According to r²SCAN+U, Ba4Ni3Cr(P2O7)4 (space group P1, #1) has a volume of 13.6 Å³ per atom.